First-principles data

| compound | space group | system | theory | remark | highest-frequency Γ mode without LO–TO splitting [cm⁻¹] |
|---|---|---|---|---|---|
| Ga5 In1 Sb6 | P3m1 | -3% biaxial strain in the (10-10) plane | DFT (PBEsol) | without LO-TO splitting | 226 |
| Mg2 Se1 Te1 | P3m1 | at 1.5 GPa | r2SCAN meta-GGA | without LO-TO splitting | 308 |